DFT results

Calculations on Al1 Ga2 O6 Sc1 [No. 146] with DFT-PBEsol yield a formation enthalpy of -2.6 eV/atom.

Calculations on K2 La1 Nd1 O4 [No. 119] with DFT-PBEsol yield a formation enthalpy of -2.6 eV/atom.

Calculations on Eu2 Nb3 O10 Rb1 [No. 123] with PBE+U yield a formation enthalpy of -3.1 eV/atom.

Calculations on Cu1 S1 [No. 216] with rev-vdW-DF2 yield a formation enthalpy of -0.3 eV/atom. Experimentally, Cu1 S1 (covellite, P63/mmc) has a formation enthalpy of -53.1 kJ/mol (298.15 K).

With PET-OMAD-S (machine-learned potential), we obtain for Ge4 Se1 Sn1 Te4 [No. 8] a formation enthalpy of -0.2 eV/atom.

Calculations on ScRh6AsP3 [P-6] with MACE-MPA-0 (machine-learned potential) yield a formation enthalpy of -0.8 eV/atom.

With DFT (LDA), we obtain for RuCoAs [P4/nmm] a formation enthalpy of -0.1 eV/atom.

With DFT-PBEsol, we obtain for Ba2 Mo1 O6 Ti1 [No. 225] a formation enthalpy of -3.0 eV/atom.

With SevenNet-0 (machine-learned potential), we obtain for ZnSnO2 [P4/nmm] (remark: doubtful: it includes the strain energy of another functional's geometry) a formation enthalpy of -1.2 eV/atom.

With MACE-MPA-0 (machine-learned potential), we obtain for Mn5 S4 Se1 [No. 160] a formation enthalpy of -0.5 eV/atom.

With DFT-PBE, we obtain for a 2D sheet of Sn1 Te1 a formation enthalpy of -0.2 eV/atom.

Calculations on SrBi [Cmcm] with SCAN (remark: doubtful: it includes the strain energy of another functional's geometry) yield a formation enthalpy of -0.8 eV/atom.